| Formula | Symmetry | Case | Method | Remark | Result |
|---|---|---|---|---|---|
| orthorhombic SrMg2WN4 | Pmn2_1 | neutral Mg vacancy defect (Vac_Mg), 32-atom supercell | r2SCAN | - | total spin moment m_s of the cell 2 Bohr magnetons; max. atomic spin moment m_s 0.351 Bohr magnetons |
| monoclinic Li2MgRuO4 | P2/m | neutral Li antisite on the Ru site (Li_Ru), 32-atom supercell | r2SCAN | - | total spin moment m_s of the cell 9 Bohr magnetons; max. atomic spin moment m_s 1.753 Bohr magnetons |
| monoclinic Ca4LuB3O10 | Cm | Si incorporated on the B sublattice (Si_B) (site 2 of 2), sublattice concentration 1/6 | TM | - | total spin moment m_s of the cell 1 Bohr magnetons; max. atomic spin moment m_s 0.189 Bohr magnetons |
| trigonal YInSe3 | P3m1 | neutral In vacancy defect (Vac_In), 35-atom supercell | r²SCAN+D3(BJ)-ATM | doubtful | total spin moment m_s of the cell 0.250 Bohr magnetons; max. atomic spin moment m_s 0.085 Bohr magnetons |
| tetragonal MoMn2Ga | P4/mmm | W incorporated on the Mo sublattice (W_Mo), 12.5% W-doped | BEEF-vdW | doubtful | total spin moment m_s of the cell 5.374 Bohr magnetons |
| trigonal InAl5P2As4 | P3m1 | neutral P vacancy defect (Vac_P) (site 2 of 2), 48-atom supercell | vdW-DF2 | doubtful: the moment doesn't fit the electron count, so bands are partly filled on this k-mesh | total spin moment m_s of the cell 0.778 Bohr magnetons; max. atomic spin moment m_s 0.161 Bohr magnetons |
| rhombohedral CuIn4MnSe8 | R3m | neutral In vacancy defect (Vac_In) (6-fold site), 28-atom supercell | HSE06 | - | total spin moment m_s of the cell 5 Bohr magnetons; max. atomic spin moment m_s 3.959 Bohr magnetons |
| BaWN3 | P1 | C substituting for N (site 6 of 6), 16.7% C | optPBE-vdW | - | total spin moment m_s of the cell 0.926 Bohr magnetons; max. atomic spin moment m_s 0.128 Bohr magnetons |
| rhombohedral WMoSSe3 | R3m | neutral W vacancy defect (Vac_W), 24-atom supercell | r²SCAN+D3(BJ) | doubtful: the moment doesn't fit the electron count, so bands are partly filled on this k-mesh | total spin moment m_s of the cell 0.750 Bohr magnetons; max. atomic spin moment m_s 0.150 Bohr magnetons |
| monoclinic BaCF | C2/m | P incorporated on the C sublattice (P_C), sublattice concentration 1/8 | PBEsol | - | total spin moment m_s of the cell 1 Bohr magnetons; max. atomic spin moment m_s 0.181 Bohr magnetons |
| hexagonal YAlCO | P6_3mc | neutral C vacancy defect (Vac_C), 32-atom supercell | r2SCAN | doubtful | total spin moment m_s of the cell 0.125 Bohr magnetons; max. atomic spin moment m_s 0.013 Bohr magnetons |
| 8H-SiC | P63mc | Pd substituting for Si (site 1 of 4), 3.12% Pd | r2SCAN | doubtful: the moment doesn't fit the electron count, so bands are partly filled on this k-mesh | total spin moment m_s of the cell 0.875 Bohr magnetons; max. atomic spin moment m_s 0.266 Bohr magnetons |
| ZrSe3 | P21/m | Fe substituting for Zr, 1 in 8 | LDA | - | total spin moment m_s of the cell 3.99 Bohr magnetons; max. atomic spin moment m_s 2.900 Bohr magnetons |
| rhombohedral Rb2CdSe2O6 | R-3m | As incorporated on the O sublattice (As_O), sublattice concentration 1/24 | TM | - | total spin moment m_s of the cell 1 Bohr magnetons; max. atomic spin moment m_s 0.377 Bohr magnetons |
| tetragonal NaGaTe2 | I-42d | Ge incorporated on the Ga sublattice (Ge_Ga), sublattice concentration 1/8 | mBJ | - | total spin moment m_s of the cell 1 Bohr magnetons; max. atomic spin moment m_s 0.145 Bohr magnetons |
| hexagonal NaBeP | P6_3/mmc | neutral Na antisite on the Be site (Na_Be), 54-atom supercell | PBEsol | - | total spin moment m_s of the cell 1 Bohr magnetons; max. atomic spin moment m_s 0.105 Bohr magnetons |
| FrAuSe | Cmcm | neutral Au vacancy, 24-atom cell | TASK | doubtful: the moment doesn't fit the electron count, so bands are partly filled on this k-mesh | total spin moment m_s of the cell 0.775 Bohr magnetons; max. atomic spin moment m_s 0.101 Bohr magnetons |
| rhombohedral InGaZnO4 (IGZO) | R3m | Nb incorporated on the Ga sublattice (Nb_Ga), sublattice concentration 1/4 | GAM | doubtful | total spin moment m_s of the cell 0.306 Bohr magnetons; max. atomic spin moment m_s 0.266 Bohr magnetons |
| WO3 | P-421m | Sn substituting for W, 1 in 8 | LDA | doubtful: the moment doesn't fit the electron count, so bands are partly filled on this k-mesh | total spin moment m_s of the cell 0.617 Bohr magnetons; max. atomic spin moment m_s 0.062 Bohr magnetons |
| cubic Cs2SeCl6 (cesium hexachloroselenate) | Fm-3m | neutral Cs self-interstitial (Cs_i), 36-atom supercell | r²SCAN+D3(BJ)-ATM | - | total spin moment m_s of the cell 1 Bohr magnetons; max. atomic spin moment m_s 0.424 Bohr magnetons |
| rhombohedral Ga6N5P | R3 | neutral N vacancy defect (Vac_N) (site 3 of 3), 24-atom supercell | PBEsol+D3(BJ) | doubtful: the moment doesn't fit the electron count, so bands are partly filled on this k-mesh | total spin moment m_s of the cell 0.879 Bohr magnetons; max. atomic spin moment m_s 0.151 Bohr magnetons |
| WMo2S5Te | P3m1 | Sb substituting for Te, 1 in 7 | r²SCAN+rVV10 | doubtful: the moment doesn't fit the electron count, so bands are partly filled on this k-mesh | total spin moment m_s of the cell 0.757 Bohr magnetons; max. atomic spin moment m_s 0.096 Bohr magnetons |
| trigonal In2Ga4PAs5 | P3m1 | Pb incorporated on the In sublattice (Pb_In) (next to 1 As and 3 P), 25% Pb-doped | LDA | doubtful | total spin moment m_s of the cell 0.219 Bohr magnetons; max. atomic spin moment m_s 0.088 Bohr magnetons |
| tetragonal YUO4 | I4_1/amd | W incorporated on the U sublattice (W_U), sublattice concentration 1/4 | PBEsol+SOC | - | total spin moment m_s of the cell 3.038 Bohr magnetons; max. atomic spin moment m_s 0.988 Bohr magnetons; maximum absolute local orbital moment 1.061 Bohr magnetons |